Simulation summary

[PBEsol on HSE06 geometries] α-Al2O3 (R-3c), Cl on O's site next to a vacancy of O, charge 0, spin 1/2, about C1 symmetry, nucleus: Al with 5 O at 1.86 to 2.05 Å, 2.43 Å from the atom with the most spin: e²qQ/h of ²⁷Al = -11.8 MHz, N↑ − N↓ in the atom's Voronoi cell = 0.181 electrons
[r2SCAN on HSE06 geometries] wurtzite AlN, pair made of a boron-for-aluminum substitution and an aluminum monovacancy (BAl–VAl), charge 0, spin 3/2, about C1 symmetry, nucleus: Al with 4 N at 1.87 to 1.93 Å, 1.93 Å from the atom with the most spin: e²qQ/h of ²⁷Al = 4.31 MHz, N↑ − N↓ in the atom's Voronoi cell = -0.003 electrons